Relaxed structures from a DFT study of interstitial Na at the Si core of the 90° Shockley partial in SiC (F-43m)

They can include metastable forms and reference structures, such as a clean host or a free molecule. Learned potentials proposed many of the starting structures, and made any amorphous part.

The defect in the dipole's cell (C288NaSi288, net moment 1 μB), relaxed in r2SCAN:
577
Lattice="15.0888 -15.1411 0.0158 16.9147 15.1411 -0.0209 0 0 12.3218" pbc="T T T"
Si 17.448 -12.282 0.012
C 12.052 -10.417 0.01
Si 13.833 -9.78 0.009
C 8.441 -7.887 0.017
C 13.822 -7.886 0.007
Si 15.606 -7.254 0.006
C 15.645 -5.364 0.006
C 20.925 -5.378 0.006
Si 22.698 -4.783 0.023
Si 6.576 -4.73 0.013
Si 12.1 -4.738 0.009
Si 17.433 -4.73 0.004
C 22.753 -2.899 0.024
C 27.842 -2.917 0.008
C 6.455 -2.838 0.017
C 12.235 -2.844 0.019
C 17.544 -2.843 0.003
Si 2.86 -2.196 0.013
Si 14.072 -2.197 0.011
C 2.601 -0.308 0.034
C 14.327 -0.312 0.012
Si 0.797 0.322 0.005
Si 16.122 0.328 -0.003
Si 6.01 0.369 0.029
C 16.293 2.216 0
C 27.265 2.157 0.006
C 11.096 2.395 0.001
Si 18.092 2.845 -0.004
Si 29.039 2.828 -0.006
Si 12.858 2.923 0.001
C 18.158 4.736 0.002
C 23.55 4.681 0.029
C 12.878 4.78 0.006
Si 25.35 5.327 0.005
Si 14.642 5.386 0.003
Si 19.952 5.353 0.006
C 9.338 7.245 -0.003
C 14.639 7.261 0.006
C 19.963 7.25 0.003
Si 11.103 7.854 0.02
Si 16.402 7.89 0
Si 21.749 7.877 0.007
C 11.079 9.715 0.048
C 16.36 9.776 -0.004
C 21.714 9.776 -0.003
Si 12.825 10.355 0.006
Si 18.122 10.408 -0.007
C 18.021 12.298 -0.015
Si 14.466 12.907 -0.017
Si 23.544 2.756 0.066
Si 24.522 -2.323 0.171
Si 11.062 0.587 0.216
C 25.057 -0.5 0.606
Si 8.814 0.515 1.166
C 26.589 -0.494 1.317
C 13.048 -12.936 1.547
C 14.735 -10.407 1.548
C 20.026 -10.363 1.53
Si 16.501 -9.769 1.547
C 11.13 -7.892 1.548
C 16.489 -7.884 1.545
C 21.773 -7.878 1.538
Si 18.258 -7.246 1.544
C 18.291 -5.367 1.544
C 7.543 -5.304 1.547
Si 9.366 -4.682 1.512
Si 14.777 -4.731 1.548
Si 20.065 -4.749 1.546
C 20.152 -2.867 1.541
C 9.393 -2.748 1.453
Si 11.35 -2.153 1.526
Si 16.71 -2.201 1.544
C 22.176 -0.38 1.491
C 16.955 -0.315 1.531
Si 18.774 0.314 1.501
Si 30.166 0.312 1.512
C 3.252 2.231 1.533
C 13.663 2.226 1.544
C 18.97 2.203 1.53
C 8.456 2.326 1.458
Si 20.8 2.806 1.535
Si 4.972 2.91 1.518
Si 15.443 2.855 1.543
Si 10.205 2.968 1.536
C 15.502 4.741 1.544
C 20.849 4.711 1.544
C 26.243 4.664 1.54
C 10.22 4.808 1.541
Si 6.692 5.408 1.508
Si 11.995 5.388 1.547
Si 17.281 5.37 1.542
C 22.665 7.25 1.55
C 17.29 7.261 1.542
Si 13.749 7.876 1.548
Si 19.069 7.889 1.541
C 13.711 9.751 1.549
C 19.034 9.786 1.537
Si 15.459 10.395 1.537
Si 20.81 10.425 1.538
C 15.365 12.28 1.524
Si 17.101 12.93 1.525
C 16.879 14.821 1.519
Si 14.808 -12.295 1.55
Si 11.129 -9.808 1.552
Si 12.93 -7.261 1.551
Si 23.544 -7.29 1.551
Si 7.542 -7.24 1.56
C 12.97 -5.361 1.553
C 23.54 -5.444 1.559
Si 25.289 -4.837 1.626
C 3.803 -2.817 1.56
C 14.895 -2.839 1.555
Si 21.925 -2.269 1.554
Si 26.963 -2.329 1.555
Si 5.574 -2.148 1.584
C 5.307 -0.259 1.619
C 11.803 -0.296 1.629
Si 3.459 0.345 1.568
Si 13.551 0.333 1.576
Si 26.266 2.726 1.553
Si 22.655 5.326 1.569
C 11.989 7.247 1.558
C 25.262 -2.995 1.715
C 24.385 2.108 1.657
Si 23.922 0.233 1.87
C 9.105 -0.276 2.887
Si 8.596 -2.106 3.029
C 29.273 -0.337 3.011
Si 21.346 0.271 3.021
Si 27.398 0.264 2.963
Si 7.578 2.952 3.013
C 7.579 4.804 3.041
C 15.709 -12.926 3.089
Si 17.457 -12.283 3.092
C 12.048 -10.424 3.089
C 17.391 -10.401 3.086
Si 13.831 -9.784 3.087
Si 19.144 -9.755 3.08
C 8.441 -7.886 3.097
C 13.823 -7.891 3.087
C 19.129 -7.885 3.082
Si 15.606 -7.256 3.085
Si 20.892 -7.269 3.08
Si 10.236 -7.236 3.085
C 15.647 -5.367 3.085
C 20.902 -5.414 3.085
C 10.257 -5.307 3.073
Si 22.667 -4.843 3.093
Si 12.082 -4.709 3.087
Si 17.432 -4.732 3.084
Si 6.647 -4.642 3.095
C 22.677 -3.018 3.09
C 27.845 -2.904 3.103
C 12.166 -2.807 3.094
C 17.542 -2.847 3.083
C 6.637 -2.668 3.092
Si 2.852 -2.199 3.093
Si 14.038 -2.191 3.093
Si 19.33 -2.22 3.079
C 2.61 -0.307 3.09
C 14.325 -0.31 3.124
C 19.556 -0.332 3.059
Si 0.811 0.323 3.072
Si 16.128 0.324 3.092
Si 10.878 0.353 3.109
C 11.021 2.243 3.062
C 16.297 2.214 3.081
C 21.663 2.159 3.098
C 27.241 2.162 3.065
C 5.822 2.352 3.064
Si 18.097 2.843 3.075
Si 29.028 2.818 3.06
Si 12.801 2.859 3.08
C 12.85 4.738 3.084
C 18.164 4.738 3.08
C 23.547 4.682 3.129
Si 25.351 5.325 3.087
Si 9.341 5.406 3.077
Si 14.624 5.365 3.083
Si 19.96 5.358 3.083
C 14.629 7.246 3.086
C 9.336 7.256 3.084
C 19.977 7.266 3.081
Si 11.107 7.85 3.103
Si 16.396 7.882 3.082
Si 21.77 7.902 3.086
C 11.089 9.7 3.13
C 16.356 9.77 3.078
C 21.758 9.829 3.076
Si 12.824 10.358 3.095
Si 18.118 10.405 3.075
C 18.016 12.295 3.067
Si 14.46 12.916 3.056
Si 6.007 0.501 3.212
Si 23.533 2.758 3.186
Si 24.357 -2.347 3.268
C 23.849 -0.514 3.731
Si 8.107 0.511 4.245
C 22.311 -0.5 4.406
C 26.733 -0.381 4.548
C 8.438 2.321 4.546
C 13.033 -12.94 4.622
Si 14.801 -12.301 4.626
C 14.731 -10.412 4.627
C 20.026 -10.361 4.628
Si 11.147 -9.783 4.63
Si 16.499 -9.772 4.625
C 11.139 -7.876 4.623
C 16.487 -7.888 4.625
C 21.775 -7.878 4.62
Si 12.934 -7.251 4.624
Si 18.255 -7.25 4.621
Si 23.544 -7.279 4.639
Si 7.543 -7.234 4.638
C 12.972 -5.354 4.621
C 18.287 -5.374 4.623
C 23.542 -5.427 4.646
C 7.548 -5.3 4.633
Si 20.059 -4.762 4.622
Si 9.363 -4.667 4.623
Si 14.777 -4.731 4.624
C 20.139 -2.89 4.621
C 3.801 -2.83 4.624
C 14.891 -2.844 4.625
C 9.402 -2.734 4.621
Si 21.908 -2.326 4.612
Si 26.957 -2.272 4.633
Si 16.706 -2.202 4.621
Si 5.568 -2.144 4.63
C 16.955 -0.318 4.625
Si 3.41 0.337 4.644
Si 18.754 0.318 4.606
Si 30.145 0.308 4.57
C 3.25 2.231 4.619
C 13.643 2.223 4.623
C 18.957 2.208 4.619
Si 15.433 2.849 4.619
Si 20.78 2.821 4.622
Si 26.337 2.806 4.638
Si 4.974 2.913 4.616
Si 10.197 2.904 4.601
C 15.497 4.737 4.622
C 20.843 4.723 4.628
C 26.278 4.71 4.622
C 10.216 4.768 4.61
Si 22.648 5.341 4.649
Si 6.695 5.404 4.592
Si 11.986 5.371 4.627
Si 17.279 5.366 4.62
C 11.986 7.236 4.639
C 17.29 7.257 4.621
C 22.664 7.26 4.631
Si 13.747 7.867 4.628
Si 19.07 7.886 4.621
C 13.713 9.741 4.628
C 19.034 9.781 4.614
Si 15.458 10.395 4.617
Si 20.811 10.421 4.615
C 15.363 12.285 4.603
Si 17.101 12.931 4.603
C 16.879 14.823 4.583
Si 25.298 -4.825 4.685
C 25.277 -2.974 4.741
Si 11.3 -2.155 4.652
C 5.158 -0.28 4.679
C 11.584 -0.27 4.702
Si 13.454 0.342 4.65
C 24.557 2.142 4.742
Si 24.988 0.259 4.954
C 7.823 -0.28 5.962
Si 21.519 0.261 6.049
Si 8.319 -2.137 6.092
C 19.646 -0.336 6.103
C 29.356 -0.34 6.126
Si 27.563 0.263 6.082
C 21.695 2.16 6.139
C 5.87 2.261 6.142
Si 7.585 2.938 6.098
C 7.577 4.792 6.126
Si 9.343 5.391 6.148
C 18.024 12.298 6.146
Si 14.465 12.907 6.144
C 15.702 -12.927 6.168
Si 17.449 -12.281 6.167
C 12.052 -10.417 6.17
C 17.39 -10.396 6.165
Si 13.834 -9.78 6.168
Si 19.141 -9.736 6.158
C 8.442 -7.882 6.178
C 13.823 -7.887 6.164
C 19.133 -7.865 6.161
Si 15.607 -7.254 6.165
Si 10.24 -7.244 6.164
Si 20.902 -7.248 6.16
C 15.647 -5.366 6.164
C 20.926 -5.378 6.166
C 10.272 -5.33 6.15
Si 22.698 -4.783 6.184
Si 6.598 -4.696 6.172
Si 12.093 -4.72 6.16
Si 17.433 -4.732 6.163
C 22.753 -2.899 6.185
C 27.842 -2.918 6.169
C 6.522 -2.801 6.168
C 12.2 -2.827 6.159
C 17.546 -2.845 6.16
Si 2.865 -2.197 6.17
Si 14.044 -2.198 6.162
Si 19.342 -2.217 6.152
C 2.602 -0.309 6.186
C 14.307 -0.314 6.165
Si 0.798 0.322 6.161
Si 16.109 0.325 6.153
Si 6.043 0.367 6.17
C 16.287 2.214 6.16
C 27.265 2.157 6.166
C 11.074 2.344 6.157
Si 18.088 2.845 6.156
Si 23.544 2.757 6.227
Si 29.039 2.828 6.154
Si 12.831 2.899 6.163
C 18.158 4.736 6.162
C 23.551 4.684 6.19
C 12.868 4.764 6.168
Si 25.351 5.33 6.166
Si 14.633 5.378 6.164
Si 19.953 5.356 6.166
C 9.338 7.243 6.159
C 14.636 7.255 6.167
C 19.967 7.256 6.164
Si 11.103 7.853 6.181
Si 16.4 7.887 6.161
Si 21.756 7.887 6.168
C 11.079 9.714 6.209
C 16.36 9.775 6.157
C 21.729 9.792 6.158
Si 12.825 10.355 6.167
Si 18.123 10.408 6.154
Si 24.522 -2.323 6.332
Si 10.922 0.497 6.301
C 25.057 -0.5 6.767
Si 8.817 0.507 7.325
C 26.589 -0.494 7.478
C 9.412 -2.734 7.61
C 8.447 2.322 7.627
C 13.048 -12.936 7.706
Si 14.808 -12.295 7.709
C 14.735 -10.407 7.708
C 20.024 -10.357 7.686
Si 11.13 -9.808 7.711
Si 16.501 -9.769 7.706
C 11.13 -7.892 7.705
C 16.489 -7.884 7.705
C 21.772 -7.876 7.696
Si 12.931 -7.262 7.705
Si 23.544 -7.289 7.711
Si 7.544 -7.235 7.72
Si 18.258 -7.246 7.703
C 12.972 -5.363 7.701
C 18.291 -5.367 7.704
C 23.54 -5.443 7.72
C 7.548 -5.298 7.71
Si 9.369 -4.67 7.669
Si 14.778 -4.733 7.703
Si 20.065 -4.749 7.706
C 20.152 -2.867 7.701
C 3.815 -2.814 7.715
C 14.896 -2.841 7.7
Si 21.925 -2.269 7.715
Si 26.963 -2.329 7.716
Si 11.347 -2.157 7.68
Si 16.711 -2.202 7.697
Si 5.596 -2.148 7.724
C 22.176 -0.38 7.651
C 11.773 -0.303 7.747
C 16.955 -0.316 7.684
Si 3.455 0.346 7.713
Si 13.525 0.33 7.72
Si 18.774 0.314 7.657
Si 30.167 0.312 7.671
C 3.25 2.232 7.689
C 13.656 2.222 7.704
C 18.97 2.203 7.689
Si 26.266 2.727 7.713
Si 20.8 2.806 7.694
Si 4.966 2.919 7.665
Si 15.437 2.852 7.702
Si 10.202 2.953 7.684
C 15.5 4.739 7.704
C 20.85 4.712 7.704
C 26.243 4.665 7.699
C 10.219 4.798 7.7
Si 22.655 5.329 7.729
Si 6.69 5.413 7.662
Si 11.992 5.383 7.706
Si 17.28 5.369 7.702
C 11.988 7.244 7.718
C 17.291 7.261 7.702
C 22.667 7.253 7.711
Si 13.748 7.873 7.709
Si 19.071 7.89 7.702
C 13.711 9.749 7.71
C 19.037 9.788 7.697
Si 15.459 10.395 7.697
Si 20.815 10.428 7.696
C 15.365 12.28 7.684
Si 17.101 12.93 7.683
C 16.88 14.821 7.677
Si 25.289 -4.837 7.786
C 5.31 -0.259 7.755
C 24.385 2.108 7.818
C 25.262 -2.995 7.876
Si 23.922 0.233 8.031
C 9.07 -0.259 9.074
Si 27.398 0.264 9.124
C 15.708 -12.926 9.248
C 12.049 -10.425 9.249
C 17.391 -10.4 9.246
Si 13.831 -9.784 9.247
Si 19.143 -9.753 9.239
C 13.823 -7.891 9.245
C 19.128 -7.884 9.243
Si 15.606 -7.256 9.245
Si 20.891 -7.268 9.24
Si 10.238 -7.242 9.242
C 15.646 -5.367 9.244
C 20.902 -5.413 9.246
C 10.262 -5.316 9.227
Si 12.092 -4.732 9.238
Si 17.432 -4.731 9.243
C 12.211 -2.833 9.225
C 17.542 -2.846 9.24
Si 2.854 -2.198 9.247
Si 14.068 -2.192 9.241
Si 19.33 -2.219 9.238
Si 8.571 -2.136 9.168
C 2.611 -0.305 9.244
C 19.555 -0.332 9.217
C 29.274 -0.337 9.171
Si 0.81 0.324 9.229
Si 16.133 0.326 9.242
Si 21.345 0.271 9.18
Si 10.917 0.376 9.23
C 16.299 2.215 9.238
C 27.241 2.162 9.226
C 11.025 2.25 9.223
C 5.799 2.373 9.22
Si 18.098 2.844 9.234
Si 29.028 2.818 9.221
Si 12.808 2.863 9.239
Si 7.561 2.976 9.159
C 12.851 4.74 9.246
C 18.165 4.738 9.24
C 7.573 4.817 9.199
Si 25.351 5.324 9.247
Si 9.341 5.406 9.233
Si 14.626 5.367 9.244
Si 19.96 5.358 9.244
C 14.629 7.247 9.247
C 9.337 7.256 9.244
C 19.976 7.265 9.241
Si 16.397 7.883 9.242
Si 21.769 7.9 9.246
C 16.356 9.771 9.238
C 21.756 9.827 9.237
Si 18.119 10.405 9.234
C 18.017 12.295 9.224
Si 14.46 12.916 9.217
Si 17.455 -12.283 9.251
C 8.441 -7.888 9.257
Si 22.667 -4.842 9.253
Si 6.644 -4.65 9.255
C 22.676 -3.017 9.251
C 27.845 -2.903 9.263
C 6.63 -2.673 9.253
C 14.333 -0.309 9.264
Si 5.921 0.519 9.343
C 21.663 2.159 9.258
Si 23.533 2.757 9.347
C 23.547 4.681 9.29
Si 11.107 7.85 9.263
C 11.089 9.7 9.291
Si 12.824 10.359 9.255
Si 24.356 -2.347 9.429
C 23.848 -0.514 9.892
Si 7.949 0.592 10.328
C 22.31 -0.5 10.566
C 26.733 -0.381 10.709
Si 30.146 0.309 10.731
C 8.419 2.341 10.702
C 16.882 14.824 10.744
C 13.034 -12.939 10.783
Si 14.802 -12.3 10.788
C 14.731 -10.411 10.789
C 20.023 -10.356 10.791
Si 11.148 -9.786 10.79
Si 16.499 -9.772 10.787
C 11.14 -7.879 10.784
C 16.486 -7.887 10.786
C 21.774 -7.875 10.782
Si 12.936 -7.256 10.785
Si 18.255 -7.25 10.784
Si 23.544 -7.279 10.799
Si 7.538 -7.246 10.798
C 12.975 -5.36 10.783
C 18.286 -5.373 10.785
C 23.542 -5.426 10.806
C 7.538 -5.317 10.795
Si 20.059 -4.762 10.784
Si 25.299 -4.825 10.845
Si 9.36 -4.703 10.78
Si 14.781 -4.732 10.785
C 20.137 -2.89 10.782
C 3.791 -2.834 10.783
C 9.377 -2.804 10.778
C 14.9 -2.842 10.785
Si 21.907 -2.325 10.773
Si 26.957 -2.272 10.793
Si 11.449 -2.23 10.791
Si 16.713 -2.2 10.782
Si 5.548 -2.147 10.783
C 5.138 -0.28 10.84
C 16.956 -0.316 10.783
Si 3.393 0.337 10.809
Si 13.507 0.35 10.802
Si 18.755 0.318 10.765
C 3.243 2.231 10.782
C 13.659 2.232 10.783
C 18.958 2.208 10.779
Si 20.78 2.82 10.783
Si 26.337 2.805 10.798
Si 4.962 2.922 10.781
Si 10.192 2.907 10.756
Si 15.445 2.855 10.779
C 15.502 4.741 10.783
C 20.842 4.72 10.789
C 26.278 4.709 10.783
C 10.213 4.769 10.771
Si 22.647 5.336 10.81
Si 6.692 5.41 10.755
Si 11.987 5.375 10.787
Si 17.282 5.368 10.781
C 11.986 7.238 10.8
C 17.29 7.258 10.781
C 22.66 7.253 10.792
Si 13.748 7.869 10.788
Si 19.068 7.885 10.781
C 13.713 9.742 10.789
C 19.031 9.779 10.774
Si 15.459 10.396 10.777
Si 20.805 10.416 10.774
C 15.364 12.286 10.763
Si 17.102 12.931 10.762
C 25.277 -2.974 10.901
C 11.688 -0.255 10.854
C 24.557 2.141 10.903
Si 24.988 0.259 11.115
Na 9.647 -0.707 11.217
C 7.757 -0.281 12.135
Si 21.518 0.261 12.211
Si 27.564 0.263 12.243
C 15.702 -12.927 12.331
C 17.39 -10.396 12.329
Si 19.141 -9.736 12.324
C 19.134 -7.866 12.325
Si 10.241 -7.252 12.327
Si 20.902 -7.249 12.323
C 10.274 -5.339 12.314
Si 8.212 -2.245 12.315
Si 19.341 -2.216 12.315
C 19.644 -0.335 12.265
C 29.357 -0.34 12.287
C 21.694 2.159 12.3
C 5.862 2.263 12.304
Si 7.576 2.946 12.264
C 7.574 4.797 12.289
Si 9.342 5.393 12.31
